When BaCd2Li3P3 (R3m) is calculated with the Wannier-Mott model (on r²SCAN's masses and permittivity), the Wannier exciton Bohr radius aX is 61.0 angstrom and the excitonic binding energy EB from the Mott–Wannier model is 0.013 eV.

We ran r2SCAN meta-GGA on Ga3AlS4 (P21/m) and found that its density ρ is 3.35 g cm⁻³, its ΔE vs. competing phases is 29 meV per atom and its atomisation energy per atom is 3.84 eV/atom.

When AsBa2Cl (C2/c) is calculated with r²SCAN+rVV10, the E_form is -2.03 eV/atom.

We ran GGA-PBEsol on MgO8Ta2Zr (C2/c) and found that its average volume per atom is 11.4 Å^3/atom.